Simulation summary

## Ti₃Pt₁₂Cu [P4/mmm, #123]
r²SCAN+rVV10 results
cell volume per atom: 14.7 Å³/atom

## Ag₂CdSnSe₂Te₂ [C2, #5]
PET-OMat-S (machine-learned potential) results
cell volume per atom: 31.9 Å³/atom

## Sn₆Pb₅Si₅ [P3m1, #156]
DFT (PBEsol) results
cell volume per atom: 31.2 Å³/atom

## TaW₄MoN₆ [P3m1, #156]
PET-MAD-S 1.6 (machine-learned potential) results
cell volume per atom: 12.0 Å³/atom

## SrIrGe₃ [I4mm, #107], -0.75% [110] uniaxial strain
MACE-MPA-0 (machine-learned potential) results
cell volume per atom: 20.7 Å³/atom

## NbRh₂Fe [P4/mmm, #123]
rVV10 results
cell volume per atom: 15.1 Å³/atom

## Cs₄RbKBi₂ [P6̄m2, #187]
r2SCAN meta-GGA results
cell volume per atom: 54.9 Å³/atom

## Sc₂FeAg [P4/mmm, #123]
SevenNet-0 (machine-learned potential) results
cell volume per atom: 17.8 Å³/atom

## Sc₂Pd₄ZnIn [C2, #5]
DFT (PBEsol) results
cell volume per atom: 16.3 Å³/atom

## IrPt₆Ag₃ [P3m1, #156]
HSE06 hybrid DFT results
cell volume per atom: 15.6 Å³/atom

## Sc₄InAl₂N₇ [R3̄m, #166]
r2SCAN meta-GGA results
cell volume per atom: 10.7 Å³/atom

## Ti₂MoN₃ [Immm, #71], under 12 GPa
DFT (PBEsol) results
cell volume per atom: 9.1 Å³/atom